Computed values

Crystal; System; Theory; Remark; Result
water-mediated cleavage of the Si-O bond of Si(C₆H₅)(OH)₂-OSiH₃ in the aqueous phase (cluster stand-in for a low-k film or silane monolayer); associative reaction in pure water with 3 more waters included explicitly; PBE0-D3(BJ)/SMD//B3LYP-D4; "this method missed its lab check; in ωB97M-V/SMD it lies below a neighboring minimum, so is no barrier from that side"; Gibbs free energy of TS3 (Si-O bond cleavage and H transfer) relative to the separated reactants at 25 °C 77.5 kJ/mol
aqueous-phase scission of the gallium–arsenic bond in Ga(OH)₂(H₂O)-AsH₂ (a molecular model for GaAs) by HF; 6 additional explicit water molecules, 1 M etchant, pathway in which the metal first binds the incoming group; r2SCAN-D4/SMD//B3LYP-D4; "this method missed its lab check; in ωB97M-V/SMD it lies below a neighboring minimum, so is no barrier from that side; includes the metal's uptake of water; the metal may hold too few waters"; Gibbs free energy of TS3 (Ga-As bond cleavage) relative to the separated reactants at 25 °C -6.9 kJ/mol